DFT results

Formula, Space group, Functional, Formation energy [eV/atom], experimental value
lanthanum tritelluride, "Pm-3m, No. 221", DFT-PBE, -0.72, -
ZnMn2F6, "P4_2/mnm, No. 136", DFT (r2SCAN), -2.79, -
NaSrP, "P-62m, No. 189", HSEsol, -0.91, -
CaLa3Sb2Te3, "P6_3/mcm, No. 193", DFT-PBE, -1.36, -
LuNiPb, "Pnma, No. 62", DFT (r2SCAN), -0.42, -
CaB2S4, I-4, DFT (r2SCAN), -0.99, -
RuAsPo, "P2_1/c, No. 14", DFT (r2SCAN), -0.31, -
hexagonal lanthanum bromide, -, DFT (r2SCAN), -2.31, "formation enthalpy -907.09 kJ/mol, or -2.3503 eV/atom (298 K)"